Simulation summary

Q: What does HSE06 give for Na2AgCl3 (sodium silver chloride) in I4/mmm?
A: The calculated energy gap is 3.48 eV.

Q: What does M06-2X give for Cl5Cs2ISn2 in Amm2 (-2% biaxial strain parallel to (001))?
A: The calculated minimum direct band gap is 4.028 eV.

Task: estimate the r2SCAN result for ZnInAlS4 (zinc indium aluminum sulfide) in I-4 (+1.5% biaxial strain parallel to (100)).
Answer: c-axis lattice parameter 10.57 Å, mass density 3.457 g/cm³, average nearest-neighbor distance 2.307 Å, minimum first-shell distance around Zn 2.349 Å, maximum first-shell Zn–neighbour separation r_max 2.351 Å and (100) out-of-plane strain -1.643 %

Task: estimate the PBEsol result for Co4Cu4MnNiPt2 in I4/mmm.
Answer: bulk modulus K 201 GPa

Q: What does optB88-vdW give for Ca2Rh2Mg intermetallic in Immm (remark: doubtful: it includes the strain energy of another functional's geometry)?
A: The E_form is -0.52 eV per atom.

Task: estimate the HSE06+D3(BJ) result for GeTe2 in P21/c.
Answer: volume per atom 30.2 A^3/atom

Task: estimate the HISS result for Ag2TiInO4 (silver titanium indium oxide) in C2/m (at the lattice parameters of Ag2CrInO4).
Answer: net spin moment 0.00 Bohr magnetons per atom

Q: What does r2SCAN+D3(BJ) give for CN2OS2 in P212121 (at 2 GPa)?
A: The lowest optical-branch frequency at the BZ center (negative for an imaginary mode) is 58.02 cm^-1.

Q: What does PBEsol give for Sc4GaB3O12 in P-1 (remark: without LO-TO splitting)?
A: The maximum zone-center phonon frequency (no LO-TO splitting) is 1917 cm^-1.

Q: What does PET-MAD-S 1.6 (machine-learned potential) give for CaHN in Pnma?
A: The volume per atom is 11.3 A^3/atom.

Task: estimate the HSE06 result for Mg2HgBe2S5 in I-4m2 (at 1.5 GPa).
Answer: calculated energy gap 3.16 eV

Task: estimate the r2SCAN+rVV10 result for MoNiAl in Imma.
Answer: E_form -0.36 eV per atom

Q: What does PBEsol give for Cu2HgPbS4 in I-42m (at 4 GPa)?
A: The lowest optical-branch frequency at the BZ center (negative for an imaginary mode) is 41.11 cm^-1.

Q: What does r2SCAN give for L10 AlTi?
A: The lowest optical-branch frequency at the BZ center (negative for an imaginary mode) is 278.9 cm^-1.

Task: estimate the OFR2 result for MoCu2Au2 intermetallic in P-3m1.
Answer: E_form 0.17 eV per atom

Q: What does r2SCAN give for V2MnFe intermetallic in Fm-3m (remark: doubtful)?
A: The mean density of states in a window of roughly ±0.2 eV centred on E_F is 0.445 states/eV per atom, the ⟨v_F⟩ is 4.540 10⁵ m/s, the spin polarization near E_F is 40.52 % and the maximum site-projected spin moment is 2.921 Bohr magnetons.

Q: What does HSEsol+SOC give for C2SiVW2 in Cm?
A: The mean density of states in a window of roughly ±0.2 eV centred on E_F is 0.420 states/eV per atom.

Task: estimate the HSE06 result for As5PSn6 in Cm (remark: doubtful: it includes the strain energy of another functional's geometry).
Answer: mixing enthalpy with respect to C2/m SnP and C2/m SnAs 0.998 meV atom⁻¹

Task: estimate the WC result for Sn3Ge in Fm-3m (remark: doubtful: the k-mesh, or the interpolation on it, may be too coarse).
Answer: mean density of states in a window of roughly ±0.2 eV centred on E_F 0.535 states/eV per atom and ⟨v_F⟩ 12.13 10⁵ m/s

Q: What does r2SCAN+D3(BJ) give for Sr2As2O2Te2Se in C2/m (remark: doubtful: it includes the strain energy of another functional's geometry)?
A: The E_form is -1.51 eV per atom.

Q: What does LDA give for H4KNS4W in I-4?
A: The lowest optical-branch frequency at the BZ center (negative for an imaginary mode) is 40.42 cm^-1.

Q: What does PBEsol give for ecandrewsite (O3TiZn) (remark: without LO-TO splitting)?
A: The maximum zone-center phonon frequency (no LO-TO splitting) is 688 cm^-1.

Q: What does HSE06+BSE give for SSeSi in Ima2 (-1% biaxial strain parallel to (010))?
A: The binding energy E_bind of the lowest momentum-direct exciton is 1.051 eV and the refractive index at 589 nm including excitonic effects is 2.245.

Task: estimate the optB86b-vdW result for TiIrRhSn in I-4m2.
Answer: volume per atom 15.7 A^3/atom

Q: What does r2SCAN give for Cs2SrPbBi2 intermetallic in P-4m2 (remark: without LO-TO splitting)?
A: The maximum zone-center phonon frequency (no LO-TO splitting) is 124 cm^-1.

Q: What does PBEsol give for Y6AlGaSe4 (yttrium aluminum gallium selenide) in C2/m (+1% biaxial strain parallel to (001))?
A: The lowest optical-branch frequency at the BZ center (negative for an imaginary mode) is 80.19 cm^-1.

Task: estimate the HSE06 result for La2TiTe (lanthanum titanium telluride) in R-3m (at the lattice parameters of La2IrTe).
Answer: mean density of states in a window of roughly ±0.2 eV centred on E_F 0.635 states/eV per atom, spin polarization near E_F -18.00 % and maximum site-projected spin moment 1.908 Bohr magnetons

Q: What does HSE06 give for Ta2WZrC4 (tantalum tungsten zirconium carbide) in Cmmm (at the lattice parameters of Ta2WTiC4)?
A: The mean density of states in a window of roughly ±0.2 eV centred on E_F is 0.235 states/eV per atom.

Q: What does LDA give for ZrWIr6 in P4/mmm?
A: The E_form is -0.59 eV per atom.

Q: What does LDA give for Ta6NiPt intermetallic in Pm-3 (remark: doubtful: the average over energy may be far from the value at the Fermi level itself, and can even change the other way)?
A: The mean density of states in a window of roughly ±0.4 eV centred on E_F is 0.972 states/eV per atom.

Task: estimate the HSE06 result for TiCu2 intermetallic in Cmcm.
Answer: volume per atom 13.3 A^3/atom

Task: estimate the r2SCAN result for AuAg3 intermetallic in I4/mmm (-3% biaxial strain parallel to (001)).
Answer: a-axis lattice constant 3.986 Å, c-axis lattice parameter 8.575 Å, mass density 12.69 g/cm³, average nearest-neighbor distance 2.818 Å, minimum first-shell distance around Ag 2.818 Å and maximum first-shell Ag–neighbour separation r_max 2.927 Å